tetragonal ordered AgBr0.25Cl0.25I0.5 in #107, 2D sheet, 1L by vdW-DF-C09 (remark: doubtful) => ionization potential (IP) 6.36 eV